formula  symmetry  system  theory  remark  result
(101) facet of SiO2 (α-cristobalite) terminated by NH2 at an areal density of 4.9 nm⁻²  -  band of the symmetric N-H stretch of weakly hydrogen-bonded NH2 bonded to Si (2 modes per cell) at the reacting site after the step N-H* + HfCl4 → N-HfCl3* + HCl, 1.6 nm² surface cell  rev-vdW-DF2  not checked against measurements; one of several forms of this termination; the product may have lower forms  infrared intensity I_⊥ (per cell, field perpendicular to the surface plane) 7.8 km/mol
heavily lead-doped Si3Ge (P-4m2) with 12.5% germanium-site substitution (1.5×10²¹ cm⁻³)  -  ordered alloy phase, periodic dopants in the neutral charge state, undoped r2SCAN lattice vectors, spin-orbit effects omitted  TASK on r2SCAN geometries  not checked against measurements  energy of the conduction valley at 0.33 of the way from Γ to Z relative to the band edge in the undoped host 0.254 eV; change on doping of the conduction-band valley energy at 0.33 from Γ to Z relative to E_C 0.111 eV
5-atom Zn nucleus on a Mo(110) substrate  -  energetically best arrangement flat on the substrate  r2SCAN+rVV10  -  closest Zn···Zn contact within the cluster 2.62 Å; closest contact with a surface Mo atom 2.56 Å; cluster net charge from Bader analysis -0.61 e; net spin magnetisation of the cluster by Hirshfeld partitioning 0.0 Bohr magnetons; cluster–substrate binding energy excluding the relaxation of the detached cluster (positive = bound) 9.88 eV
4H-SiC(000-1), with one H on each top C atom  -  etch step (*Si)3CH + HF(g) → (*Si)3CF + H2(g) (HF replacing H), 0.98 nm² cell  r2SCAN+rVV10  on the hexagonally stacked one of this polytype's two terraces  top of the slab's occupied states relative to vacuum at the end of the step, with any evolved gas removed -4.50 eV; vacuum-aligned lowest unoccupied level of the product slab, free of gaseous products -1.63 eV; change in outward dipole moment per cell after the reaction step and removal of any gaseous product, relative to the surface before the step -0.23 e Å
amorphous InGaZnO4 with 6.9 OH per nm²  -  surface O atom (bonded to 2 Ga; 1.0 Å below the adsorbate-free surface's top heavy atom) beside the adsorbed product of the step O-H* + O-Ta(NMe2)4* → (O)2Ta(NMe2)3* + HNMe2 (earlier: Ta(NMe2)5 binds at O-H and loses NMe2 as HNMe2), coverage 0.86 per nm²  r2SCAN ΔSCF on r2SCAN+rVV10 geometries  its lab check passed, but had no case like this; one small patch, and a learned potential made the glass; the surface is metastable, as it has a lower form; the product may have lower forms  binding energy E_b of the oxygen 1s level with respect to the vacuum level of the surface without adsorbates (calibrated to one measured line) 534.97 eV; binding energy offset of the oxygen 1s photoemission peak from the substrate's own peak 0.42 eV; O 1s CLS in the initial-state approximation, relative to the substrate peak 0.04 eV; ΔBE_final(O 1s) vs. substrate peak 0.38 eV
amorphous Ga-Zn-O with Ga:Zn = 2:1  -  Ga atom (bonded to 4 O; 3.43 Å from the defect) at an O vacancy holding one H (charge -1; as H on metal; the missing O was bonded to 3 Ga; nearest metals Ga at 1.6 Å, Ga at 1.7 Å, Ga at 2.2 Å, Zn at 3.3 Å and Ga at 3.5 Å)  r2SCAN  such values missed their lab check; a learned potential made the glass; metals trap two of the electrons  ⁷¹Ga NMR quadrupolar coupling parameter C_Q 19.9 MHz; EFG asymmetry parameter η 0.89
clean (10-10) facet of AlN  -  ordered monolayer of the amine C18H39N (R-NH2 → RNH2*, R = octadecyl)  r2SCAN+rVV10 on rev-vdW-DF2 geometries  this kind of calculation missed its lab check; at one density or more, protons moved, so the layer isn't quite the equation's product  most stable coverage by energy per molecule (among 2.59, 3.24 and 4.32) 4.32 molecules/nm²
MgBr2 on ZrSe2 (antiparallel heterobilayer, AbC AcB → AbC BaC sliding)  -  atomic planes listed from the bottom, A/B/C for anions, layers strained to share one in-plane unit cell  LDA  not checked against measurements; the LDA lacks long-range dispersion  E_b (AbC AcB stacking) 9.29 meV Å⁻²
cubic In2O3  -  substitutional technetium on the indium site, charge +3, spin 1/2, on the In site with 6 O at a mean 2.19 Å, about C2 symmetry, nucleus: O with 1 Tc at 1.78 Å and 1 In at 2.40 Å, 1.78 Å from the atom with the most spin, mean of 2 alike  DD-PBE0 on HSE06 geometries  the sign means little, as η is near 1  C_Q(¹⁷O) -3.43 MHz
Nb/GaSe monolayer with one upper-face Se monovacancy (one Nb atom, no substrate)  -  as adsorbed, incident from above, supercell with 63 atoms in the sheet  r2SCAN+rVV10  -  highest occupied level relative to vacuum on the atom side -5.31 eV; lowest unoccupied molecular orbital (LUMO) energy with respect to the vacuum on the atom's side of the sheet -4.10 eV
monoclinic HfO2  P21/c  substitutional strontium on the hafnium site neighboring a lithium interstitial defect, net magnetization 1 μB (q = +2), 0 μB (q = +1)  DD-r2SCAN  -  offset ΔQ of the potential energy curve minima for charge states +2 and +1 3.41 amu^½ Å; largest atom displacement on changing charge state, +2/+1 0.27 Å
interstitial H near the interface of SiO2 on the polar faces of 4H-SiC (model 3)  -  1.4 Å into the amorphous SiO2 from interface 1, the Si face, (0001), of 4H-SiC against SiO2, bonded to 1 C at charge +1, bonded to 1 C at charge -1, Fermi level at the VBM of 4H-SiC, against H2 molecules  r2SCAN  one site in one model; its rebonding leaves an atom further out short of a bond; not checked against measurements  formation energy of the +1 charge state -1.54 eV; formation energy of the 0 charge state -0.27 eV
amorphous In-Ga-Zn oxide (In:Ga:Zn = 10:1:1)  -  O atom (bonded to 2 In and 1 Ga; 3.94 Å from the defect) at an O vacancy (charge +2; the missing O was bonded to 4 In; nearest metals In at 2.2 Å, In at 2.4 Å, In at 2.7 Å, In at 2.8 Å and In at 3.5 Å)  LAK on r2SCAN geometries  such values missed their lab check; a learned potential made the glass  ¹⁷O quadrupolar coupling constant C_Q 4.79 MHz
tetragonal SrTiO3  -  substitutional osmium on the titanium site, charge +2, spin 1, about C1 symmetry, nucleus: O with 1 Os at 1.88 Å, 1 Ti at 2.12 Å and 2 Sr at 2.71 to 2.79 Å, 1.88 Å from the atom with the most spin, mean of 2 alike  HSE06  some of the distortion may be the host's own; the sign means little, as η is near 1  C_Q(¹⁷O) -2.99 MHz; EFG asymmetry parameter η 0.97
ScAl  Pm-3m  substitutional indium on the aluminum site, Δμ_i ≤ 0 and vacancy E_f ≥ 0 as the only bounds on the rich limits, no limits from other compounds  optB86b-vdW on r2SCAN geometries  not checked against measurements  solution energy of In under Sc-rich conditions, relative to bulk In -0.74 eV; solution energy of In under Al-rich conditions, relative to bulk In 0.21 eV
amorphous mixed oxide of indium, gallium and zinc in the atomic proportions 2:1:3  -  O atom (bonded to 2 In, 1 Ga and 1 Zn; to 2 In and 1 Ga without the defect; 3.72 Å from the defect) at interstitial H (charge -1; as a hydroxyl; nearest metals Zn at 2.5 Å, Ga at 2.7 Å, Zn at 2.7 Å, In at 2.9 Å and In at 2.9 Å)  r2SCAN  not checked against measurements; a learned potential made the glass; it may ionize in a larger cell; metals trap two of the electrons, and in HSE06 such forms are almost never as stable as charge +1; includes a lasting rearrangement of the glass; without the cell's charged background, about 0.2 eV higher per unit of positive charge; with the core hole its sign may differ  initial-state ΔBE(O 1s) vs. the O mean in the defect-free film -1.02 eV; initial-state O 1s core-level binding energy shift relative to the same atom in the defect-free structure -0.28 eV
Ru2Al3  I4/mmm  free-standing 1.09 nm thick (110) film, 5 atomic layers  r2SCAN  this method missed its lab check on elements' work functions  work function Φ 4.61 eV
pre-reactive complex for the protonolysis reaction Nb(OH)2Cl3 + H2O → Nb(OH)3Cl2 + HCl in the gas phase  -  2S+1 = 1  ωB97X-D3(BJ)  -  entropy relative to the separated reactants at 298 K and 1 bar -128.6 J/(mol K); Σq_Hirshfeld (atoms of reactant 1) -0.17 e
a single Bi adatom at an A step (with a square microfacet) of Ni(111)  -  -  transition-state theory on r2SCAN+rVV10 with RPBE's prefactor  this method missed its lab check on barriers  Γ_edge per path for hops along the step foot at 25 °C 2.7e+07 s⁻¹; Γ_edge per path for hops along the step foot at 100 °C 2.5e+08 s⁻¹; Γ_edge per path for hops along the step foot at 250 °C 3.1e+09 s⁻¹; Γ_edge per path for hops along the step foot at 400 °C 1.2e+10 s⁻¹
reaction Sc(MeCp)* → Sc(cyclo[C(CH2)CHCHCHCH])* + H* on Sc/Si-terminated ScSi(010) (axes c < a < b)  -  -  RPBE//rev-vdW-DF2  the barrier may be too low, as DFT didn't follow the whole path  activation barrier relative to the adsorbed reactant 0.65 eV
freestanding HfO2 membrane with (100) faces and 6 cation layers, derived from the polar oIII polymorph (Pca2_1)  -  polar axis: c, supercell: 1×2 (51 Å²), surfaces: bare, defects per supercell: 1 Ca_Hf + 1 V_O, dopant position: second cation layer  r2SCAN+rVV10  this method missed its lab check; includes a move of the O vacancy to the surface; the doped film is only metastable with the dopants in the middle; includes a rearrangement of a face with the dopants in the middle  segregation energy per Ca atom from the film center, negative if favored -0.747 eV per Ca
HfSiO4  I41/amd  substitutional titanium on the hafnium site neighboring a hydrogen interstitial defect, charge 0, spin 1/2, about C1 symmetry, nucleus: O with 1 Si at 1.62 Å, 1 Ti at 2.14 Å and 1 Hf at 2.23 Å, 2.14 Å from the atom with the most spin  DD-PBE0 on HSE06 geometries  -  ¹⁷O hyperfine coupling (A_xx + A_yy + A_zz)/3 3.81 MHz; electron–nuclear dipolar coupling constant T for ¹⁷O (A∥ = A_iso + 2T) -1.74 MHz; integrated spin magnetization in the atom's Voronoi volume 0.015 electrons
(001) surface of monoclinic WO3, bare at first, after ligand exchange of 3.7 O per nm² at a ratio of 2 Br per O  -  1.08 nm² supercell  r2SCAN+rVV10  -  E_vac(modified) − E_vac(unmodified), each relative to the potential deep in the slab 0.07 eV
heavily silicon-doped InAlP2 (P-4m2) with 12.5% indium-site substitution (1.4×10²¹ cm⁻³)  -  ordered alloy phase, periodic dopants in the neutral charge state, undoped r2SCAN lattice vectors, spin-orbit effects omitted  LAK on r2SCAN geometries  the same calculation in HSE06 missed its lab check  optical effective mass of the undoped host in the rigid-band approximation at the same electron concentration 0.489 m_e; bare plasma frequency ω_p of the pristine host under rigid-band n-type doping to the same carrier density 1.96 eV
bare Ru(0001) surface  -  band of the antisymmetric deformation of CH3 bonded to C (2 modes per cell) at the reacting site before the step Et* → CH2=CH2* + H* (earlier: Et is adsorbed alone), 1.0 nm² surface cell  rev-vdW-DF2  not checked against measurements  infrared intensity I_⊥ (per cell, field perpendicular to the surface plane) 1.6 km/mol
monoclinic ZrO2  P21/c  Ga on Zr's site next to N on O's site, in its lowest form at each charge  r2SCAN  not checked against measurements  E(3+/2+) - E_VBM 0.75 eV; rate of change with pressure of E_T − E_V for the (+3/+2) level -16 meV/GPa; pressure coefficient of E_C − ε(+3/+2) 17 meV/GPa
a shorted capacitor of polar (Pca21) Hf0.5Zr0.5O2 (001) between Mo(110) electrodes  -  8 cation planes thick, ordered alloy, bcc Mo strained to fit the film, abrupt single-domain model, polarization counted from cubic fluorite, with Al in place of all the outermost cations and 1/2 O removed for each outermost cation at its top interface, at the bottom electrode  TASK on r2SCAN+rVV10 geometries  the same calculation in r2SCAN+rVV10 missed its lab check; includes any change in the interface's bonding  electron barrier change ΔΦ_n upon polarization switching (away from the electrode minus toward it) -0.04 eV
vacuum-separated Hf0.5Zr0.5O2 (001) slab containing 6 cation layers and constructed from the monoclinic structure (space group P21/c)  -  Hf/Zr alternating planes, 2×1 cell, bare surfaces, 2 In_Hf and 1 V_O per 53 Å² cell, dopants in the central layers  PBEsol on r2SCAN+rVV10 geometries  not checked against measurements; its sign can depend on which middle layer the dopants took  vacuum-level shift on doping at the face where the level was initially higher minus that at the face where it was initially lower -0.29 eV
MgZnSe2  P-4m2  substitutional erbium on the magnesium site, chemically ordered alloy  DD-RSH-CAM  a charge may not be stable; the carriers may be the host's own; this method missed its lab check; 4f levels left out  E(1+/1-) - E_VBM 3.70 eV; E_CBM - E(1+/1-) 0.05 eV
C  Fd-3m  nitrogen on a lattice site neighboring sulfur on a lattice site, charge 0, spin 1/2, about Cs symmetry, nucleus: C with 4 C at 1.53 to 1.57 Å, 2.89 Å from the atom with the most spin, mean of 2 alike  r2SCAN on HSE06 geometries  this charge is never the stable one  integrated spin magnetization in the atom's Voronoi volume 0.009 electrons
corundum-type Ga2O3  -  substitutional lithium on the gallium site  r2SCAN  -  Bader charge of the Li atom in charge state +2 0.88 e; Bader charge of the Li atom in charge state 0 0.89 e; Bader charge of the Li atom in charge state -2 0.90 e
V_OH defect (one H inside an O vacancy) in a-In-Sn-Zn-O with In:Sn:Zn = 1:1:1  -  -  HISS  a learned potential made the glass; not checked against measurements; leaves out levels buried in the valence band; some of its traps are shallow in r2SCAN, and may ionise in a larger cell  site-to-site spread (SD) of the occupied defect Kohn-Sham eigenvalue, charge state -1 0.36 eV